When Th2H2SeS2 [R-3m] is calculated with r²SCAN+rVV10, the calculated least direct gap is 3.01 eV and the calculated band gap with spin-orbit coupling is 2.91 eV. We ran DFT-HSE06 on C10H24Ga2I6P2 [P-1] and found that its calculated least direct gap is 4.34 eV, its calculated band gap with spin-orbit coupling is 4.06 eV and its calculated least direct gap with spin-orbit coupling is 4.06 eV. We ran DFT-r2SCAN on Li2TcO3 [C2/c] and found that its calculated least direct gap is 1.80 eV. We ran DFT-r2SCAN on MgAlH5 [C2221] and found that its calculated least direct gap is 4.14 eV.